First-principles data

Crystal  Symmetry  Case  Method  Remark  Electron affinity χ [eV]
tetragonal copper chromium sulfide (Cu2CrS4)  #111  isolated sheet, 2 layers  DFT-HSE06  doubtful: the run may have ended in a false, metastable or unconverged electronic or spin state  4.84
orthorhombic barium palladium chloride (BaPdCl4)  #60  (010) surface, 18.6 Å film  DFT-HSE06  -  3.77